DFT results

compound	space group	method	density of states within about 0.2 eV of the Fermi energy [states/eV per atom]	mean Fermi speed [10⁵ m/s]
CsCl-type LaSb	No. 221	vdW-DF-cx	0.905	3.421